DFT results

At the WC level, C15 YAl<sub>2</sub> shows a density of states within about 0.4 eV of the Fermi level of 0.526 states/eV per atom.

At the PET-OMat-S (machine-learned potential) level, a (111)-oriented surface of L12 CoPd<sub>3</sub> (4.5 Å slab) shows a surface energy of 1.40 J/m2.